Si2WGeO8 (space group I-42m) by PET-OMAD-S (machine-learned potential) (remark: doubtful: it includes the strain energy of another functional's geometry) → ΔE_mix vs. P-4m2 SiGeO4 and P-4m2 SiWO4 21.38 meV per atom